DFT results

formula	symmetry	system	method	remark	result
tetragonal Ru₂PtCuAl₂	P4/mmm	Pd_Pt defect, 1-in-4 replacement	DFT-r2SCAN	-	ΔE_sub 0.2 eV
HgP2	Cm	(11-20) surface, 6.7 Å film	MS-PBEl	-	calculated electronic band gap 0.0 eV
orthorhombic CoRhCu₂Al₄	Cmm2	-	TM	doubtful: it includes the strain energy of another functional's geometry	mixing enthalpy with respect to Cmme RhCuAl₂ and Cmme CoCuAl₂ 9.876 meV per atom
(001)-oriented triclinic Mg₅Rh₄Ga₂ surface	P-1	14.9 Å slab	DFT-r2SCAN	-	E_vac − EF 4.4 eV
(010)-oriented monoclinic FeAuSb₄ surface	P2₁/c	9.6 Å slab	DFT-PBEsol	-	DOS near EF (about ±0.2 eV) 0.448 states/eV per atom
tetragonal Ti₂PdIn	P4/mmm	neutral V_Pd defect, 32-site supercell	DFT-PBEsol	-	DOS near EF (about ±0.4 eV) 1.185 states/eV per atom
(010)-oriented monoclinic Ca₂Pt₂GaSn₃ surface	Cm	10.9 Å slab	DFT-HSE06	doubtful: it includes the strain energy of another functional's geometry	specific surface energy 0.9 J/m²
monoclinic EuSeS	Cm	-	SOGGA	-	magnetic moment 2.0 μB/atom
tetragonal WMoPt₄	P4/mmm	-	SCAN+rVV10	-	DOS near EF (about ±0.2 eV) 0.605 states/eV per atom
hexagonal Hf₃Pd₃Zn₂	P6₃/mcm	-	HSE12s	-	DOS near EF (about ±0.4 eV) 0.535 states/eV per atom
(11-20)-oriented hexagonal ZrCuSn surface	P6₃mc	6.6 Å slab	r2SCAN+D3(BJ)-ATM	-	DOS near EF (about ±0.2 eV) 0.754 states/eV per atom
monoclinic Ir₃S₂Te₄	C2/m	-	MS1	doubtful: it includes the strain energy of another functional's geometry	formation enthalpy -0.3 eV/atom